First-principles data

r2SCAN+rVV10 gives AuGeSe3 (P-1) a mass density of 5.95 g/cm³, an energy relative to the most stable decomposition products of 25 meV per atom and a cohesive energy Ec of 3.39 eV per atom.